Simulation summary

* BaSrGa₂Ge₂ [P4mm]: GGA-PBEsol (remark: without LO-TO splitting) top zone-centre optical mode 175 1/cm
* ruthenium, uniaxial strain ε = +3% along [0001]: EAM (force field) (remark: without LO-TO splitting) top zone-centre optical mode 349 1/cm